DFT results

- SnNi4Sr2Sb3 (P-4m2), neutral Ni_Sb defect (4-fold site), 30-atom supercell: r2SCAN+rVV10 density of states within about 0.4 eV of the Fermi energy 0.648 states/eV per atom
- M'-type TaYO4, Ca_Ta defect, 1/4 substitution: GGA-PBEsol M_tot per cell 3 μ_B, largest single-site spin moment (m_max) 0.637 μ_B
- AgPtZrMg(110) surface (F-43m), 7.0 Å thick film: r²SCAN average nearest-neighbor distance 2.742 angstrom, z_max − z_min of the slab's atomic positions 5.026 angstrom, separation of the closest pair of atoms 2.614 angstrom
- Ga2InAsSb2 (P3m1), Ge_Ga defect (site 2 of 4), 1/12 substitution: r²SCAN cell parameter a 4.336 angstrom, c lattice constant 21.39 angstrom, average nearest-neighbor distance at the 4-coordinate dopant site 2.705 angstrom, ΔV/V (per-atom volumes) 0.802 %
- BeHgS2 (I-42d), (110) surface, 7.7 Å film: PBEsol+D3(BJ) (remark: doubtful: it includes the strain energy of another functional's geometry) surface formation energy 0.7 J/m²
- Au4Si (I-42m): HSE computed band gap 0.0 eV
- NbTi3N (R-3m), W_Nb defect, 1/7 substitution: r²SCAN ΔE_sub 0.2 eV
- GeSiC(110) surface (I41md), 7.1 Å thick film: r2SCAN+SOC electron affinity (EA) 4.8 eV
- TiHf2Si2 (P4/mbm), neutral Ti_Hf defect, 30-atom supercell: GGA-PBEsol density of states within about 0.4 eV of the Fermi energy 0.792 states/eV per atom
- hexagonal SnTi3: HSE density of states within about 0.4 eV of the Fermi energy 0.790 states/eV per atom
- Zn12RuFe3 (Amm2): GGA-PBEsol (remark: not the ground state) net magnetization 0.3 μB per atom
- GaCdAgTe3 (Cm): MACE-MPA-0+D3(BJ) (machine-learned potential) mean atomic volume 32 Å³ per atom
- Ga2Pd2Ba3(100) surface (Immm), 4.3 Å thick film: HSE (remark: doubtful: it includes the strain energy of another functional's geometry) surface formation energy 0.5 J/m²
- BiCdCsBr6(11-20) surface (P312), 3.6 Å thick film: HSE surface formation energy 0.1 J/m²
- Ni2PtRu(100) surface (I-4m2), 7.3 Å thick film: MACE-MPA-0 (machine-learned potential) surface formation energy 2.3 J/m²
- MoRu5 (Amm2): HSE density of states within about 0.4 eV of the Fermi energy 0.662 states/eV per atom
- Mn2Cu2Ca3Sb4 (P-3m1), neutral Va_Ca defect (9-fold site), 33-atom supercell: r²SCAN density of states within about 0.4 eV of the Fermi energy 0.205 states/eV per atom, spin polarisation near the Fermi level -5.14 %, M_tot per cell 0.413 μ_B, largest single-site spin moment (m_max) 4.070 μ_B
- Zn2CdMg2Se5 (R3m): SevenNet-0 (machine-learned potential) elastic tensor component C44 12.39 GPa, Poisson's ratio (Voigt–Reuss–Hill average) 0.351, isotropic aggregate VP 4.002 km s⁻¹, speed of sound (shear waves, polycrystal) 1.918 km s⁻¹, θD^el 216.3 K
- Al2GaAsSb2 (I-4m2), Si_Ga defect, 1/5 substitution: HSE computed max. energy gap near EF 0.965 eV, computed HOMO-LUMO gap 0.000 eV
- Cs2VF4 (I4/mmm): HSE (remark: not the ground state) E_form -3.0 eV atom⁻¹
- Cd3MgSe2Te2 (Amm2), Cl_Se defect, 1/8 substitution: r²SCAN computed max. energy gap near EF 1.246 eV, computed HOMO-LUMO gap 0.000 eV
- Sn2TeSe6 (C2/m), nanosheet, 1L: rVV10 computed band gap 0.6 eV
- CrK3H6 (Fm-3m), neutral Cr_i defect, 40-atom supercell: r²SCAN maximum host-atom displacement Δr_max 1.014 angstrom
- SnCa2Te3 (P-3m1): GGA-PBEsol (remark: without LO-TO splitting) maximum zone-center phonon frequency (no LO-TO splitting) 214 cm^-1